* h-boron nitride, complex formed by an O-for-N substitution and a C-for-B substitution, at the measured lattice, charge 0: DFT (r2SCAN) average Bader charge of 2 B atoms 1.9 Å from the defect center 2.27 e, average Bader charge of 2 N atoms 2.0 Å from the defect center -1.93 e, average Bader charge of 2 N atoms 2.5 Å from the defect center -2.21 e, average Bader charge of 2 B atoms 2.6 Å from the defect center 2.21 e, average Bader charge of 2 N atoms 3.1 Å from the defect center -2.22 e, Bader charge of one B atom 3.2 Å from the defect center 2.21 e
* excess boron atom in a-Ti35Si22N43, in one cell, at the most stable site, with nearby atoms N 1.46, Ti 2.08, Ti 2.37, Ti 2.47 Å away: DFT (r2SCAN) (remark: a most stable site has a host atom moved to another place, and a lower one may have been missed; a learned potential made the glass) QTAIM charge on B -0.07 e, rough estimate of the partial volume of boron 5.9 Å³, ΔM_cell on adding B 1.01 μB, largest shift in a host atom's position (one nitrogen atom) 1.52 angstrom
* B atom inserted into amorphous Ru72B28, relaxed from the largest voids, mean over sites: DFT (r2SCAN) (remark: a learned potential made the glass) Bader partial charge of boron at rest, not at the saddle point -0.06 e, Bader atomic volume of B in the relaxed resting position 6.6 Å³, magnetic moment of B at its equilibrium site 0 μB, distance from B to its nearest neighbor at rest 1.99 angstrom